Simulation summary

- rhombohedral As₂SSe₂ (R3̄m), -1.5% biaxial strain in the (0001) plane: DFT (LDA) E_strained − E_unstrained 4.214 meV per atom, average in-plane stress (tensile positive) -2.211 GPa
- rhombohedral La₂Ge₂Te (R3̄m): DFT-PBEsol mean atomic volume 27.1 Å3/atom
- monoclinic Be₂ZnCdS₄ (Pm), on the lattice of Be2ZnCdSe4: vdW-DF-cx theoretical E_gap 1.90 eV
- orthorhombic WTa₂Mo₃ (Cmm2): DFT-HSE06 formation energy -0.04 eV/atom
- rhombohedral Ga₄BSb₅ (R3m): SevenNet-0 (machine-learned potential) incompressibility 45 GPa
- tetragonal TiNiPd₂ (P4/mmm), at 3 GPa: optB86b-vdW mean atomic volume 13.5 Å3/atom
- orthorhombic TiWPtAl₃ (Amm2), -2% uniaxial strain along [010]: DFT-r2SCAN density of electronic states g(E) within roughly 0.2 eV on either side of the Fermi level 0.276 states/eV per atom, E_strained − E_unstrained 2.674 meV per atom, σ (uniaxial, tension positive) -2.928 GPa
- tetragonal NbPd (P4/mmm): DFT-PBEsol density of electronic states g(E) within roughly 0.2 eV on either side of the Fermi level 0.752 states/eV per atom, mean Fermi speed 5.433 10⁵ m/s
- orthorhombic TaRuIrCu (Pmmm): DFT-r2SCAN formation energy -0.32 eV/atom
- orthorhombic Ti₂Cr (Cmcm), +2.4% uniaxial strain along [010], other dimensions held: DFT (LDA) theoretical E_gap 0.00 eV
- tetragonal Pt₂Cu₅Ni (I4/mmm), -1% biaxial strain in the (100) plane: PET-OMAD-S (machine-learned potential) (remark: without LO-TO splitting) maximum zone-center phonon frequency (no LO-TO splitting) 266 cm^-1
- rhombohedral In₂Ga₅N₇ (R3m): DFT-PBEsol (remark: without LO-TO splitting) maximum zone-center phonon frequency (no LO-TO splitting) 711 cm^-1